Crystal & Case & Functional & Nuclear quadrupole coupling constant (NQCC) of gallium-69 [MHz] & EFG asymmetry parameter η & net unpaired spin inside the atomic Voronoi polyhedron [electrons] & net s-electron spin within the atom's projector augmented-wave sphere [electrons] & p-projected spin magnetization within the atom's PAW sphere [electrons] & Integrated d spin density inside the atomic PAW sphere [electrons] \\
\hline
GaN & aluminum at the gallium position complexed with lithium at the gallium position, charge -1, spin 1/2, about C1 symmetry, nucleus: Ga with 4 N at 1.93 to 1.96 Å, 1.94 Å from the atom with the most spin, the higher in isotropic coupling's size of 2 such & DFT-HSE06 & 15.6 & 0.32 & -0.006 & -0.005 & -0.011 & 0.008 \\